Relaxed structures from a DFT study of Mo at the Σ27 (115)[1-10] symmetric tilt grain boundary in fcc Cu

They can include metastable forms and reference structures, such as a clean host or a free molecule. Learned potentials proposed many of the starting structures, and made any amorphous part.

A periodic cell (Cu215Mo), relaxed in r2SCAN with the first 30 atoms held:
216
Lattice="7.5851 0 0 0 13.1378 0 0 0 24.9664" pbc="T T T"
Cu 0 7.559 0.283
Cu 2.528 7.559 0.283
Cu 5.057 7.559 0.283
Cu 1.264 2.945 0.716
Cu 3.793 2.945 0.716
Cu 6.321 2.945 0.716
Cu 1.264 5.498 1.005
Cu 3.793 5.498 1.005
Cu 6.321 5.498 1.005
Cu 0 10.713 0.956
Cu 2.528 10.713 0.956
Cu 5.057 10.713 0.956
Cu 1.264 12.79 1.396
Cu 3.793 12.79 1.396
Cu 6.321 12.79 1.396
Cu 1.264 6.221 23.57
Cu 3.793 6.221 23.57
Cu 6.321 6.221 23.57
Cu 0 4.144 24.01
Cu 2.528 4.144 24.01
Cu 5.057 4.144 24.01
Cu 1.264 12.067 23.961
Cu 3.793 12.067 23.961
Cu 6.321 12.067 23.961
Cu 1.264 9.514 24.25
Cu 3.793 9.514 24.25
Cu 6.321 9.514 24.25
Cu 0 0.99 24.683
Cu 2.528 0.99 24.683
Cu 5.057 0.99 24.683
Cu 1.26 8.725 2.016
Cu 3.79 8.727 2.016
Cu 6.321 8.725 2.016
Cu 0.003 1.59 2.288
Cu 2.531 1.591 2.289
Cu 5.061 1.591 2.289
Cu 2.526 4.089 2.633
Cu 5.056 4.088 2.633
Cu 7.584 4.085 2.629
Cu 2.522 6.68 2.99
Cu 5.05 6.681 2.989
Cu 7.579 6.681 2.993
Cu 1.265 10.979 3.094
Cu 3.792 10.977 3.093
Cu 6.319 10.979 3.094
Cu 1.267 0.135 3.821
Cu 3.796 0.135 3.82
Cu 6.325 0.135 3.822
Cu 2.52 9.127 4.136
Cu 5.056 9.126 4.135
Cu 7.58 9.134 4.142
Cu 1.262 2.545 4.237
Cu 3.791 2.548 4.235
Cu 6.32 2.545 4.238
Cu 1.255 4.979 4.596
Cu 3.786 4.982 4.596
Cu 6.316 4.979 4.595
Cu 1.252 7.335 5.221
Cu 3.781 7.333 5.219
Cu 6.31 7.335 5.221
Cu 2.528 11.64 5.175
Cu 5.054 11.64 5.175
Cu 7.584 11.637 5.175
Cu 2.526 0.918 5.816
Cu 5.053 0.919 5.815
Cu 7.582 0.915 5.818
Cu 2.519 3.302 6.24
Cu 5.047 3.303 6.241
Cu 7.576 3.303 6.241
Cu 1.257 9.841 6.191
Cu 3.785 9.83 6.169
Cu 6.312 9.841 6.192
Cu 2.51 5.683 6.662
Cu 5.046 5.684 6.661
Cu 7.571 5.681 6.666
Cu 2.516 8.089 7.3
Cu 5.039 8.089 7.3
Cu 7.57 8.087 7.298
Cu 1.259 12.402 7.253
Cu 3.788 12.406 7.256
Cu 6.315 12.402 7.254
Cu 1.249 1.629 7.875
Cu 3.781 1.628 7.881
Cu 6.312 1.629 7.876
Cu 3.775 4.067 8.241
Cu 2.531 10.551 8.222
Cu 5.032 10.551 8.223
Cu 7.573 10.555 8.238
Cu 1.246 4.056 8.253
Cu 6.305 4.056 8.253
Cu 1.243 6.461 8.667
Cu 3.771 6.464 8.662
Cu 6.3 6.462 8.666
Cu 1.251 8.748 9.371
Cu 6.303 8.749 9.369
Cu 3.776 8.76 9.38
Cu 2.52 13.088 9.467
Cu 5.045 13.086 9.468
Cu 7.575 13.082 9.493
Cu 2.518 2.528 9.846
Cu 5.034 2.529 9.844
Cu 7.568 2.516 9.858
Cu 2.506 5.022 10.204
Cu 5.033 5.023 10.203
Cu 7.561 5.018 10.204
Cu 1.287 11.024 10.32
Cu 6.274 11.019 10.325
Cu 3.78 11.034 10.37
Cu 1.239 6.973 11.098
Cu 3.774 6.971 11.091
Cu 6.31 6.974 11.097
Cu 1.27 1.128 11.49
Cu 3.779 1.096 11.476
Cu 6.287 1.128 11.491
Cu 2.51 9.061 11.506
Cu 5.041 9.061 11.506
Cu 7.57 9.1 11.492
Cu 3.771 3.645 11.763
Cu 1.244 3.667 11.774
Cu 6.296 3.667 11.775
Cu 2.532 12.134 12.18
Cu 5.028 12.135 12.178
Mo 7.573 12.121 12.175
Cu 2.519 5.607 12.762
Cu 5.037 5.611 12.762
Cu 7.57 5.604 12.763
Cu 3.774 10.193 13.225
Cu 1.263 10.141 13.266
Cu 6.287 10.144 13.261
Cu 2.509 2.465 13.446
Cu 5.035 2.465 13.448
Cu 7.564 2.452 13.448
Cu 1.257 7.631 13.516
Cu 6.312 7.634 13.514
Cu 3.785 7.674 13.49
Cu 1.277 0.384 13.898
Cu 3.775 0.366 13.863
Cu 6.274 0.382 13.9
Cu 1.249 4.447 14.518
Cu 6.307 4.448 14.519
Cu 3.778 4.457 14.523
Cu 2.508 11.562 14.778
Cu 5.034 11.561 14.777
Cu 7.563 11.564 14.786
Cu 2.529 9.048 15.155
Cu 5.038 9.049 15.152
Cu 7.575 9.049 15.155
Cu 2.523 6.477 15.507
Cu 5.047 6.478 15.507
Cu 7.578 6.473 15.512
Cu 1.246 2.195 15.589
Cu 3.773 2.183 15.566
Cu 6.301 2.195 15.59
Cu 1.241 13.027 16.309
Cu 3.77 13.029 16.294
Cu 6.299 13.027 16.311
Cu 2.521 4.021 16.66
Cu 5.04 4.021 16.66
Cu 7.573 4.023 16.662
Cu 1.252 10.613 16.736
Cu 3.78 10.618 16.726
Cu 6.307 10.613 16.736
Cu 1.261 8.177 17.11
Cu 3.788 8.179 17.12
Cu 6.315 8.178 17.111
Cu 2.513 1.526 17.652
Cu 5.039 1.526 17.652
Cu 7.569 1.527 17.661
Cu 1.263 5.816 17.734
Cu 3.789 5.823 17.735
Cu 6.315 5.816 17.733
Cu 2.515 12.249 18.299
Cu 5.04 12.249 18.3
Cu 7.57 12.248 18.302
Cu 1.257 3.296 18.728
Cu 3.784 3.295 18.723
Cu 6.311 3.296 18.728
Cu 2.525 9.863 18.737
Cu 5.049 9.864 18.737
Cu 7.579 9.864 18.738
Cu 0.002 7.476 19.161
Cu 2.528 7.477 19.169
Cu 5.061 7.477 19.169
Cu 1.253 0.769 19.736
Cu 3.78 0.769 19.73
Cu 6.308 0.768 19.735
Cu 0 5.06 19.807
Cu 2.53 5.059 19.808
Cu 5.055 5.059 19.808
Cu 1.257 11.548 20.365
Cu 3.785 11.548 20.364
Cu 6.313 11.548 20.366
Cu 1.264 9.111 20.736
Cu 3.793 9.111 20.74
Cu 6.322 9.112 20.736
Cu 2.524 2.575 20.793
Cu 5.05 2.574 20.793
Cu 7.579 2.574 20.793
Cu 1.271 6.698 21.155
Cu 3.801 6.701 21.157
Cu 6.33 6.698 21.155
Cu 1.264 4.402 21.88
Cu 3.792 4.404 21.881
Cu 6.32 4.403 21.88
Cu 2.524 0.109 21.964
Cu 5.049 0.109 21.965
Cu 7.579 0.107 21.964
Cu 2.526 10.658 22.332
Cu 5.055 10.657 22.332
Cu 7.583 10.658 22.335
Cu 0.005 8.159 22.678
Cu 2.532 8.16 22.683
Cu 5.064 8.16 22.682
Cu 1.262 2.147 22.93
Cu 6.319 2.147 22.93
Cu 3.79 2.151 22.934

A periodic cell (Cu215Mo, net moment 0.3 μB), relaxed in r2SCAN with the first 30 atoms held:
216
Lattice="7.5851 0 0 0 13.1378 0 0 0 24.9664" pbc="T T T"
Cu 0 7.559 0.283
Cu 2.528 7.559 0.283
Cu 5.057 7.559 0.283
Cu 1.264 2.945 0.716
Cu 3.793 2.945 0.716
Cu 6.321 2.945 0.716
Cu 1.264 5.498 1.005
Cu 3.793 5.498 1.005
Cu 6.321 5.498 1.005
Cu 0 10.713 0.956
Cu 2.528 10.713 0.956
Cu 5.057 10.713 0.956
Cu 1.264 12.79 1.396
Cu 3.793 12.79 1.396
Cu 6.321 12.79 1.396
Cu 1.264 6.221 23.57
Cu 3.793 6.221 23.57
Cu 6.321 6.221 23.57
Cu 0 4.144 24.01
Cu 2.528 4.144 24.01
Cu 5.057 4.144 24.01
Cu 1.264 12.067 23.961
Cu 3.793 12.067 23.961
Cu 6.321 12.067 23.961
Cu 1.264 9.514 24.25
Cu 3.793 9.514 24.25
Cu 6.321 9.514 24.25
Cu 0 0.99 24.683
Cu 2.528 0.99 24.683
Cu 5.057 0.99 24.683
Cu 1.262 8.724 2.023
Cu 3.791 8.725 2.021
Cu 6.319 8.724 2.024
Cu 0.004 1.589 2.286
Cu 2.531 1.592 2.287
Cu 5.061 1.592 2.288
Cu 2.528 4.089 2.63
Cu 5.052 4.089 2.63
Cu 7.582 4.087 2.628
Cu 2.521 6.679 2.989
Cu 5.053 6.678 2.989
Cu 7.579 6.68 2.994
Cu 1.263 10.977 3.091
Cu 3.791 10.978 3.091
Cu 6.321 10.976 3.091
Cu 1.268 0.134 3.817
Cu 3.795 0.136 3.815
Cu 6.324 0.134 3.817
Cu 1.261 2.548 4.231
Cu 3.79 2.547 4.232
Cu 6.32 2.548 4.232
Cu 2.522 9.137 4.151
Cu 5.051 9.136 4.15
Cu 7.58 9.137 4.152
Cu 1.255 4.981 4.593
Cu 3.785 4.978 4.599
Cu 6.315 4.98 4.594
Cu 1.251 7.335 5.222
Cu 3.781 7.33 5.201
Cu 6.311 7.336 5.221
Cu 2.527 11.64 5.167
Cu 5.054 11.639 5.166
Cu 7.583 11.635 5.167
Cu 2.523 0.921 5.807
Cu 5.053 0.921 5.808
Cu 7.581 0.919 5.806
Cu 2.516 3.306 6.235
Cu 5.05 3.306 6.236
Cu 7.576 3.299 6.241
Cu 1.255 9.851 6.207
Cu 3.783 9.851 6.2
Cu 6.312 9.851 6.206
Cu 2.514 5.684 6.661
Cu 5.042 5.684 6.661
Cu 7.57 5.678 6.663
Cu 1.253 12.401 7.239
Cu 3.785 12.416 7.237
Cu 6.318 12.402 7.24
Cu 2.522 8.087 7.284
Cu 5.031 8.086 7.284
Cu 7.569 8.089 7.299
Cu 1.252 1.631 7.87
Cu 6.309 1.632 7.87
Cu 3.78 1.65 7.858
Cu 3.776 4.059 8.246
Cu 2.525 10.583 8.246
Cu 5.033 10.582 8.243
Cu 1.249 4.055 8.253
Cu 6.302 4.055 8.254
Cu 7.572 10.565 8.265
Cu 1.246 6.457 8.661
Cu 3.772 6.465 8.666
Cu 6.298 6.457 8.661
Cu 1.275 8.76 9.349
Cu 6.268 8.759 9.35
Cu 3.773 8.771 9.376
Cu 2.525 13.095 9.43
Cu 5.032 13.098 9.426
Cu 7.571 13.1 9.44
Cu 2.512 2.498 9.856
Cu 5.038 2.5 9.856
Cu 7.567 2.507 9.859
Cu 2.514 4.997 10.204
Cu 5.026 4.998 10.205
Cu 7.563 5.007 10.203
Cu 1.269 11.097 10.339
Cu 6.283 11.098 10.335
Cu 3.778 11.059 10.378
Cu 1.261 6.952 11.079
Cu 3.775 6.971 11.093
Cu 6.287 6.951 11.08
Cu 3.775 1.045 11.467
Cu 6.307 1.05 11.471
Cu 1.244 1.05 11.471
Cu 2.528 9.088 11.518
Cu 5.022 9.088 11.519
Mo 7.569 9.135 11.521
Cu 1.24 3.641 11.776
Cu 3.77 3.625 11.771
Cu 6.299 3.642 11.776
Cu 2.511 12.112 12.204
Cu 5.04 12.112 12.204
Cu 7.565 12.065 12.196
Cu 2.517 5.599 12.759
Cu 5.033 5.598 12.761
Cu 7.568 5.622 12.758
Cu 1.283 10.211 13.326
Cu 3.771 10.194 13.267
Cu 6.259 10.206 13.327
Cu 2.506 2.413 13.429
Cu 5.033 2.414 13.429
Cu 7.562 2.412 13.425
Cu 1.263 7.657 13.494
Cu 3.781 7.658 13.5
Cu 6.298 7.656 13.496
Cu 1.242 0.336 13.866
Cu 3.776 0.338 13.871
Cu 6.307 0.337 13.867
Cu 1.245 4.419 14.494
Cu 3.775 4.428 14.507
Cu 6.306 4.419 14.494
Cu 2.525 11.582 14.835
Cu 5.017 11.582 14.835
Cu 7.563 11.572 14.816
Cu 2.52 9.046 15.169
Cu 5.032 9.045 15.17
Cu 7.569 9.037 15.15
Cu 2.518 6.459 15.494
Cu 5.046 6.458 15.496
Cu 7.574 6.456 15.492
Cu 1.243 2.171 15.562
Cu 3.771 2.176 15.561
Cu 6.299 2.171 15.563
Cu 1.24 13.028 16.318
Cu 3.77 13.046 16.336
Cu 6.298 13.029 16.318
Cu 2.515 4.006 16.646
Cu 5.042 4.007 16.645
Cu 7.572 4.008 16.643
Cu 1.247 10.605 16.742
Cu 6.305 10.604 16.742
Cu 3.776 10.61 16.756
Cu 1.252 8.165 17.11
Cu 3.783 8.161 17.117
Cu 6.313 8.164 17.11
Cu 2.506 1.535 17.657
Cu 5.043 1.535 17.658
Cu 7.568 1.532 17.653
Cu 1.26 5.806 17.726
Cu 3.786 5.802 17.734
Cu 6.315 5.805 17.727
Cu 2.511 12.247 18.312
Cu 5.042 12.246 18.312
Cu 7.57 12.248 18.311
Cu 1.253 3.303 18.723
Cu 3.783 3.298 18.723
Cu 6.312 3.303 18.722
Cu 2.518 9.859 18.746
Cu 5.048 9.858 18.745
Cu 7.575 9.861 18.742
Cu 2.525 7.47 19.165
Cu 5.056 7.469 19.165
Cu 7.583 7.47 19.163
Cu 1.252 0.77 19.735
Cu 3.779 0.77 19.735
Cu 6.307 0.771 19.734
Cu 2.526 5.058 19.811
Cu 5.056 5.058 19.81
Cu 7.583 5.063 19.809
Cu 1.256 11.547 20.372
Cu 6.312 11.547 20.371
Cu 3.784 11.55 20.375
Cu 1.261 9.108 20.74
Cu 3.791 9.111 20.744
Cu 6.32 9.108 20.739
Cu 2.523 2.575 20.793
Cu 5.051 2.576 20.792
Cu 7.579 2.578 20.788
Cu 1.269 6.698 21.156
Cu 3.798 6.698 21.155
Cu 6.326 6.698 21.156
Cu 1.263 4.402 21.882
Cu 3.792 4.402 21.881
Cu 6.321 4.402 21.882
Cu 2.521 0.109 21.968
Cu 5.05 0.109 21.967
Cu 7.578 0.111 21.962
Cu 2.525 10.656 22.336
Cu 5.056 10.655 22.336
Cu 7.583 10.656 22.336
Cu 0.004 8.158 22.682
Cu 2.532 8.158 22.683
Cu 5.061 8.159 22.682
Cu 1.262 2.147 22.929
Cu 3.79 2.147 22.931
Cu 6.32 2.148 22.93

A periodic cell (Cu215Mo), relaxed in r2SCAN with the first 30 atoms held:
216
Lattice="7.5851 0 0 0 13.1378 0 0 0 24.9664" pbc="T T T"
Cu 0 7.559 0.283
Cu 2.528 7.559 0.283
Cu 5.057 7.559 0.283
Cu 1.264 2.945 0.716
Cu 3.793 2.945 0.716
Cu 6.321 2.945 0.716
Cu 1.264 5.498 1.005
Cu 3.793 5.498 1.005
Cu 6.321 5.498 1.005
Cu 0 10.713 0.956
Cu 2.528 10.713 0.956
Cu 5.057 10.713 0.956
Cu 1.264 12.79 1.396
Cu 3.793 12.79 1.396
Cu 6.321 12.79 1.396
Cu 1.264 6.221 23.57
Cu 3.793 6.221 23.57
Cu 6.321 6.221 23.57
Cu 0 4.144 24.01
Cu 2.528 4.144 24.01
Cu 5.057 4.144 24.01
Cu 1.264 12.067 23.961
Cu 3.793 12.067 23.961
Cu 6.321 12.067 23.961
Cu 1.264 9.514 24.25
Cu 3.793 9.514 24.25
Cu 6.321 9.514 24.25
Cu 0 0.99 24.683
Cu 2.528 0.99 24.683
Cu 5.057 0.99 24.683
Cu 1.262 8.725 2.026
Cu 3.79 8.727 2.024
Cu 6.318 8.724 2.026
Cu 0.002 1.598 2.286
Cu 2.529 1.591 2.283
Cu 5.061 1.59 2.283
Cu 2.525 4.095 2.631
Cu 5.057 4.095 2.631
Cu 7.583 4.095 2.633
Cu 2.522 6.686 2.994
Cu 5.051 6.686 2.995
Cu 7.579 6.687 2.998
Cu 1.262 10.98 3.089
Cu 3.79 10.983 3.089
Cu 6.319 10.98 3.089
Cu 1.262 0.142 3.812
Cu 3.792 0.14 3.818
Cu 6.323 0.141 3.813
Cu 1.264 2.557 4.231
Cu 3.79 2.55 4.214
Cu 6.316 2.556 4.23
Cu 2.521 9.145 4.156
Cu 5.05 9.145 4.155
Cu 7.578 9.143 4.154
Cu 1.256 4.993 4.603
Cu 3.786 4.986 4.594
Cu 6.316 4.993 4.603
Cu 1.249 7.348 5.231
Cu 3.78 7.344 5.217
Cu 6.31 7.348 5.232
Cu 5.057 11.65 5.161
Cu 7.581 11.642 5.161
Cu 2.517 11.65 5.162
Cu 2.523 0.933 5.807
Cu 5.049 0.932 5.806
Cu 7.579 0.928 5.801
Cu 2.53 3.317 6.224
Cu 5.035 3.314 6.223
Cu 7.575 3.313 6.227
Cu 1.25 9.864 6.213
Cu 3.781 9.881 6.199
Cu 6.311 9.865 6.213
Cu 2.518 5.701 6.663
Cu 5.036 5.699 6.662
Cu 7.57 5.697 6.687
Cu 1.252 12.416 7.229
Cu 3.782 12.416 7.233
Cu 6.312 12.415 7.228
Cu 2.522 8.12 7.295
Cu 5.028 8.12 7.294
Cu 7.567 8.105 7.314
Cu 1.254 1.636 7.863
Cu 3.779 1.65 7.877
Cu 6.305 1.634 7.863
Cu 1.262 4.056 8.228
Cu 6.288 4.053 8.23
Cu 3.776 4.074 8.256
Cu 2.51 10.601 8.26
Cu 5.043 10.601 8.26
Cu 7.57 10.596 8.264
Cu 1.279 6.498 8.668
Cu 3.772 6.483 8.676
Cu 6.262 6.494 8.666
Cu 1.247 8.793 9.377
Cu 3.772 8.795 9.371
Cu 6.297 8.792 9.376
Cu 2.511 13.101 9.436
Cu 5.046 13.101 9.437
Cu 7.572 13.064 9.427
Cu 2.507 2.522 9.872
Cu 5.045 2.521 9.871
Cu 7.569 2.455 9.856
Cu 2.529 5.023 10.236
Cu 5.011 5.023 10.238
Mo 7.563 5.005 10.253
Cu 1.251 11.072 10.383
Cu 3.776 11.092 10.37
Cu 6.302 11.072 10.382
Cu 1.263 7.04 11.12
Cu 3.775 7.016 11.098
Cu 6.285 7.042 11.117
Cu 1.248 1.018 11.473
Cu 3.776 1.043 11.475
Cu 6.303 1.019 11.474
Cu 2.518 9.136 11.498
Cu 5.026 9.138 11.497
Cu 7.564 9.125 11.498
Cu 1.261 3.578 11.845
Cu 3.771 3.618 11.808
Cu 6.281 3.576 11.844
Cu 2.516 12.093 12.216
Cu 5.037 12.095 12.215
Cu 7.569 12.092 12.219
Cu 2.508 5.608 12.754
Cu 5.043 5.608 12.755
Cu 7.566 5.632 12.799
Cu 1.243 10.17 13.261
Cu 3.77 10.175 13.272
Cu 6.297 10.172 13.26
Cu 2.523 2.361 13.467
Cu 5.018 2.36 13.467
Cu 7.563 2.364 13.464
Cu 1.251 7.663 13.516
Cu 3.779 7.653 13.498
Cu 6.306 7.667 13.513
Cu 1.25 0.307 13.885
Cu 3.775 0.299 13.892
Cu 6.301 0.307 13.885
Cu 1.249 4.392 14.496
Cu 3.776 4.4 14.489
Cu 6.304 4.392 14.495
Cu 2.5 11.533 14.817
Cu 5.037 11.534 14.816
Cu 7.561 11.535 14.811
Cu 2.516 9.035 15.162
Cu 5.04 9.035 15.16
Cu 7.57 9.04 15.163
Cu 2.517 6.44 15.48
Cu 5.049 6.442 15.48
Cu 7.575 6.442 15.491
Cu 1.245 2.148 15.582
Cu 6.296 2.148 15.582
Cu 3.772 2.151 15.596
Cu 1.237 13.001 16.324
Cu 3.767 13.004 16.321
Cu 6.297 13.001 16.324
Cu 2.514 3.998 16.642
Cu 5.043 3.999 16.641
Cu 7.57 3.992 16.642
Cu 1.247 10.588 16.752
Cu 3.776 10.589 16.751
Cu 6.305 10.588 16.752
Cu 3.784 8.146 17.107
Cu 6.31 8.149 17.112
Cu 1.256 8.15 17.111
Cu 2.507 1.507 17.666
Cu 5.04 1.507 17.666
Cu 7.566 1.51 17.662
Cu 1.258 5.792 17.727
Cu 3.786 5.793 17.722
Cu 6.314 5.792 17.728
Cu 2.512 12.231 18.317
Cu 5.038 12.23 18.317
Cu 7.568 12.23 18.318
Cu 1.254 3.288 18.717
Cu 3.783 3.287 18.716
Cu 6.309 3.288 18.717
Cu 2.52 9.844 18.746
Cu 5.046 9.844 18.747
Cu 7.576 9.845 18.747
Cu 2.527 7.457 19.163
Cu 5.053 7.457 19.165
Cu 7.583 7.459 19.162
Cu 1.249 0.757 19.743
Cu 3.779 0.758 19.74
Cu 6.309 0.758 19.742
Cu 2.528 5.047 19.808
Cu 5.053 5.047 19.809
Cu 7.583 5.049 19.806
Cu 1.257 11.536 20.376
Cu 3.784 11.537 20.378
Cu 6.311 11.537 20.376
Cu 1.262 9.1 20.741
Cu 3.789 9.1 20.743
Cu 6.319 9.1 20.742
Cu 2.522 2.57 20.789
Cu 5.051 2.57 20.789
Cu 7.579 2.572 20.788
Cu 1.269 6.691 21.154
Cu 3.797 6.689 21.157
Cu 6.327 6.691 21.155
Cu 1.264 4.398 21.881
Cu 3.792 4.396 21.884
Cu 6.321 4.398 21.881
Cu 2.522 0.103 21.967
Cu 5.051 0.103 21.965
Cu 7.578 0.103 21.97
Cu 2.525 10.65 22.34
Cu 5.054 10.651 22.339
Cu 7.582 10.652 22.337
Cu 0.004 8.155 22.683
Cu 2.532 8.155 22.683
Cu 5.06 8.155 22.683
Cu 1.261 2.145 22.929
Cu 3.791 2.145 22.93
Cu 6.319 2.146 22.93

A slab (Cu215Mo), relaxed in r2SCAN with the first 30 atoms held:
216
Lattice="7.5851 0 0 0 13.1378 0 0 0 37.52" pbc="T T F"
Cu 1.266 6.223 17.369
Cu 3.794 6.223 17.369
Cu 6.323 6.223 17.369
Cu 1.266 12.188 17.697
Cu 3.794 12.188 17.697
Cu 6.323 12.188 17.697
Cu 0.002 4.132 17.846
Cu 2.53 4.132 17.846
Cu 5.058 4.132 17.846
Cu 1.266 9.626 17.923
Cu 3.794 9.626 17.923
Cu 6.323 9.626 17.923
Cu 0.002 1.092 18.563
Cu 2.53 1.092 18.563
Cu 5.058 1.092 18.563
Cu 0.002 7.661 18.952
Cu 2.53 7.661 18.952
Cu 5.058 7.661 18.952
Cu 1.266 3.057 19.593
Cu 3.794 3.057 19.593
Cu 6.323 3.057 19.593
Cu 0.002 10.701 19.669
Cu 2.53 10.701 19.669
Cu 5.058 10.701 19.669
Cu 1.266 5.619 19.819
Cu 3.794 5.619 19.819
Cu 6.323 5.619 19.819
Cu 1.266 12.792 20.146
Cu 3.794 12.792 20.146
Cu 6.323 12.792 20.146
Cu 2.513 5.334 6.495
Cu 5.041 5.334 6.495
Cu 7.569 5.333 6.495
Cu 1.252 9.743 7.046
Cu 3.78 9.742 7.047
Cu 6.308 9.742 7.046
Cu 2.515 2.805 7.162
Cu 5.044 2.805 7.161
Cu 7.572 2.805 7.161
Cu 1.256 0.557 7.467
Cu 3.784 0.557 7.466
Cu 6.313 0.557 7.467
Cu 1.25 7.217 7.537
Cu 3.778 7.217 7.538
Cu 6.307 7.217 7.538
Cu 2.515 11.55 8.202
Cu 5.043 11.55 8.202
Cu 7.572 11.55 8.201
Cu 1.249 4.642 8.418
Cu 3.778 4.642 8.419
Cu 6.306 4.642 8.419
Cu 2.516 8.92 8.934
Cu 5.045 8.92 8.935
Cu 7.573 8.921 8.934
Cu 1.249 2.26 9.216
Cu 3.777 2.26 9.216
Cu 6.305 2.26 9.216
Cu 2.516 6.473 9.624
Cu 5.044 6.473 9.625
Cu 7.573 6.473 9.625
Cu 1.25 13.011 9.819
Cu 3.779 13.012 9.817
Cu 6.308 13.011 9.819
Cu 1.256 10.632 10.334
Cu 3.785 10.632 10.333
Cu 6.314 10.632 10.334
Cu 2.516 3.999 10.491
Cu 5.045 3.999 10.491
Cu 7.573 3.999 10.491
Cu 1.256 8.223 10.974
Cu 3.784 8.222 10.973
Cu 6.313 8.223 10.974
Cu 2.518 1.516 11.255
Cu 5.046 1.516 11.255
Cu 7.574 1.516 11.254
Cu 1.258 5.774 11.681
Cu 3.786 5.774 11.681
Cu 6.315 5.774 11.681
Cu 2.522 12.273 11.887
Cu 5.049 12.273 11.888
Cu 7.578 12.273 11.89
Cu 2.527 9.913 12.443
Cu 5.054 9.913 12.443
Cu 7.583 9.913 12.443
Cu 1.259 3.221 12.522
Cu 3.788 3.222 12.521
Cu 6.316 3.221 12.522
Cu -0.001 7.494 12.997
Cu 2.527 7.495 12.996
Cu 5.056 7.495 12.996
Cu 1.257 0.787 13.369
Cu 3.786 0.788 13.369
Cu 6.314 0.787 13.369
Cu 0.001 4.984 13.67
Cu 2.529 4.984 13.671
Cu 5.057 4.984 13.671
Cu 1.264 11.582 14.012
Cu 3.792 11.582 14.013
Cu 6.319 11.582 14.012
Cu 1.267 9.147 14.482
Cu 3.795 9.147 14.482
Cu 6.324 9.147 14.482
Cu 2.526 2.526 14.598
Cu 5.054 2.526 14.598
Cu 7.583 2.525 14.601
Cu 1.27 6.677 14.954
Cu 3.798 6.677 14.953
Cu 6.327 6.677 14.954
Cu 2.524 0.129 15.627
Cu 5.052 0.13 15.628
Cu 7.581 0.129 15.627
Cu 1.264 4.363 15.723
Cu 3.793 4.363 15.725
Cu 6.322 4.363 15.724
Cu 0.001 10.745 16.029
Cu 2.529 10.744 16.031
Cu 5.058 10.744 16.031
Cu 0.006 8.187 16.426
Cu 2.535 8.186 16.424
Cu 5.063 8.186 16.424
Cu 1.264 2.1 16.737
Cu 3.791 2.099 16.735
Cu 6.319 2.1 16.737
Cu 1.262 8.669 20.781
Cu 3.791 8.664 20.784
Cu 6.321 8.668 20.78
Cu 0.006 1.617 21.091
Cu 2.533 1.62 21.091
Cu 5.064 1.619 21.091
Cu 0.002 4.176 21.487
Cu 2.53 4.177 21.486
Cu 5.059 4.177 21.486
Cu 1.264 10.933 21.791
Cu 3.793 10.927 21.793
Cu 6.324 10.932 21.791
Cu 2.522 6.698 21.892
Cu 5.055 6.698 21.891
Cu 7.581 6.698 21.895
Cu 3.796 0.102 22.546
Cu 1.27 0.109 22.563
Cu 6.324 0.108 22.562
Cu 2.522 9.1 22.92
Cu 5.058 9.101 22.919
Cu 7.583 9.093 22.923
Cu 1.266 2.579 23.037
Cu 3.795 2.578 23.029
Cu 6.324 2.578 23.037
Cu 1.262 5.012 23.509
Cu 3.791 5.016 23.5
Cu 6.32 5.012 23.508
Cu 2.53 11.555 23.848
Cu 5.053 11.555 23.847
Cu 7.584 11.551 23.841
Cu 3.786 7.366 24.141
Cu 1.259 7.357 24.151
Cu 6.312 7.357 24.151
Cu 2.537 0.92 24.509
Cu 5.046 0.92 24.508
Cu 7.584 0.922 24.516
Cu 1.259 9.796 25.001
Cu 3.786 9.789 25.002
Cu 6.314 9.796 25
Cu 2.531 3.344 25.067
Cu 5.051 3.345 25.066
Cu 7.583 3.343 25.079
Cu 2.529 5.712 25.622
Cu 5.043 5.713 25.622
Cu 7.578 5.706 25.631
Cu 1.257 12.34 25.836
Cu 3.786 12.343 25.846
Cu 6.314 12.338 25.835
Cu 2.516 8.087 26.269
Cu 5.048 8.089 26.268
Cu 7.574 8.084 26.261
Cu 1.272 1.649 26.527
Cu 3.787 1.649 26.55
Cu 6.299 1.646 26.528
Cu 2.515 10.575 27.039
Cu 5.048 10.574 27.039
Cu 7.574 10.565 27.037
Cu 1.284 4.083 27.173
Cu 3.788 4.052 27.188
Cu 6.292 4.081 27.172
Cu 1.252 6.447 27.709
Cu 3.781 6.438 27.697
Cu 6.308 6.446 27.708
Cu 2.513 13.04 27.908
Cu 5.05 13.04 27.909
Cu 7.574 13.028 27.896
Cu 1.248 8.826 28.306
Cu 3.78 8.83 28.307
Cu 6.311 8.826 28.305
Cu 2.531 2.337 28.614
Cu 5.031 2.341 28.615
Mo 7.575 2.396 28.667
Cu 1.251 11.2 29.121
Cu 3.779 11.212 29.116
Cu 6.309 11.2 29.121
Cu 2.523 4.977 29.334
Cu 5.037 4.973 29.331
Cu 7.574 4.985 29.332
Cu 1.257 0.601 30.034
Cu 3.78 0.608 30.002
Cu 6.305 0.602 30.034
Cu 1.253 7.13 30.06
Cu 3.783 7.113 30.053
Cu 6.31 7.13 30.059
Cu 2.519 9.356 30.363
Cu 5.042 9.359 30.364
Cu 7.574 9.361 30.373
Cu 3.779 3.169 30.496
Cu 1.275 3.208 30.609
Cu 6.286 3.212 30.607
Cu 2.52 11.851 31.067
Cu 5.038 11.853 31.067
Cu 7.571 11.854 31.066
